Calculated properties

1. Ta2NbGa2 (P4/mbm): PET-OMat-S (machine-learned potential) compression modulus 177 GPa
2. RuNi2Cu2Al5 (P4mm): DFT-PBEsol compression modulus 162 GPa
3. BaPd$_2$ (P6/mmm): DFT-r2SCAN compression modulus 61 GPa
4. Fr$_4$HgP$_2$ (R$\bar{3}$m): DFT-PBEsol compression modulus 14 GPa
5. FeNi$_3$Ag (Cmcm): DFT-PBEsol compression modulus 193 GPa
6. KIrSe$_2$ (R$\bar{3}$m), in the KIrS$_2$ lattice: DFT-HSE06 compression modulus 114 GPa
7. ordered CaGe$_2$Se$_{1.5}$S$_{1.5}$ (P2/m): DFT (LDA) compression modulus 68 GPa
8. ScPdLiAl (F-43m), on the lattice of ScNiLiAl: DFT-HSE06 compression modulus 138 GPa
9. Mg$_2$ScBiO$_6$ (R3): MACE-MPA-0 (machine-learned potential) compression modulus 142 GPa
10. Ir$_7$Zn (Fm$\bar{3}$m): PET-MAD-S 1.6 (machine-learned potential) compression modulus 271 GPa
11. CsCl-type CaHg: DFT-r2SCAN compression modulus 42 GPa
12. ErNiSb (F$\bar{4}$3m), in the ErNiBi lattice: DFT-r2SCAN compression modulus 73 GPa
13. Ag$_2$HgSnS$_2$Se$_2$ (Amm2): PET-OMat-S (machine-learned potential) compression modulus 45 GPa
14. Pb$_2$BiI (R$\bar{3}$m): MACE-MPA-0 (machine-learned potential) compression modulus 29 GPa
15. UCd2P2O10 (C2/m): PET-OMat-S (machine-learned potential) compression modulus 73 GPa
16. Nb$_4$Mo (R$\bar{3}$m): DFT-r2SCAN compression modulus 192 GPa